Computed values

crystal  case  functional  remark  result
a CuInP2S6-type monolayer of AgAlP2Se6  in a form with no polar shift, on its own relaxed lattice  PBEsol  not checked against measurements; it has no polar well  total-energy difference E_tot − E_tot(polar) 0.0 meV per 10-atom cell
1L CuGaP2S6 (CuInP2S6 prototype)  in a form with no polar shift, on the polar form's lattice  LDA  not checked against measurements  total-energy difference E_tot − E_tot(polar) 165.51 meV per 10-atom cell
1L CuYP2Se6 (CuInP2S6 prototype)  in a form that is antipolar, with alternate rows of cells reversed, on the polar form's lattice  LDA  not checked against measurements  total-energy difference E_tot − E_tot(polar) -118.70 meV per 10-atom cell
1L AgLaP2S6 (CuInP2S6 prototype)  in a form with no polar shift, on the polar form's lattice  r2SCAN  not checked against measurements  total-energy difference E_tot − E_tot(polar) 105.02 meV per 10-atom cell
1L CuLaP2S6 (CuInP2S6 prototype)  lowest form kept from a search in a 2×1 cell, on the polar form's lattice, space group P1  r2SCAN+rVV10  not checked against measurements; only roughly relaxed, and may have returned to the polar or another known form  total-energy difference E_tot − E_tot(polar) -167.00 meV per 10-atom cell; absolute electrostatic potential step across it 0.02 V; thickness between the outermost atomic planes 4.20 Å
a CuInP2S6-type monolayer of CuScP2Se6  in a form that is antipolar, with alternate rows of cells reversed, on the polar form's lattice  r2SCAN  not checked against measurements  total-energy difference E_tot − E_tot(polar) -71.4 meV per 10-atom cell
a CuInP2S6-type monolayer of AgGaP2Se6  in a form with no polar shift, on its own relaxed lattice  r2SCAN+rVV10  not checked against measurements; it has no polar well  total-energy difference E_tot − E_tot(polar) 0.0 meV per 10-atom cell